compound	space group	system	functional	result
tetragonal intermetallic NiAu3	P4/mmm	(001) in-plane biaxial strain of -3%	DFT (r2SCAN)	lowest optical phonon frequency at Γ (imaginary shown as negative) 55.88 1/cm
tetragonal Sc2AgAsSe2	I-4m2	[100] axis strained uniaxially by +2%	DFT (r2SCAN)	lowest optical phonon frequency at Γ (imaginary shown as negative) 29.59 1/cm; mean electronic dielectric constant ε_∞ 6.902; direction-averaged n(0) 2.627
WAs2	C2/m	+3% uniaxial strain along [010], other dimensions held	PET-OMat-S (machine-learned potential)	lowest optical phonon frequency at Γ (imaginary shown as negative) 116.5 1/cm
rhombohedral CdCaPH	R-3m	-	hybrid DFT (HSE06)	lowest optical phonon frequency at Γ (imaginary shown as negative) 72.47 1/cm
orthorhombic intermetallic MoCo2	Cmcm	at a pressure of 20 GPa	hybrid DFT (HSE06)	lowest optical phonon frequency at Γ (imaginary shown as negative) 133.3 1/cm
hexagonal zinc molybdenum nitride (ZnMoN2)	P63mc	+3% (10-10) biaxial strain, out-of-plane dimension fixed	PET-MAD-S 1.6 (machine-learned potential)	lowest optical phonon frequency at Γ (imaginary shown as negative) 64.06 1/cm
AgMg2AlTe4	I-42m	at 1.5 GPa	DFT (r2SCAN)	lowest optical phonon frequency at Γ (imaginary shown as negative) 36.63 1/cm
tetragonal cobalt aluminum germanide (Co5Al4Ge)	P4/mmm	-	DFT (r2SCAN)	lowest optical phonon frequency at Γ (imaginary shown as negative) 93.44 1/cm